* O vacancy with 2 of its neighboring O swapped for 2 N, near the a-SiO2/a-InGaZnO4 interface, 0.8 Å into the a-InGaZnO4 from interface 1: HISS (remark: one site in one model; a metastable level in HSE06; includes a wider rearrangement of the stack; the same calculation in HSE06 missed its lab check) (+1/0) charge transition level above the VBM of amorphous InGaZnO4 1.73 eV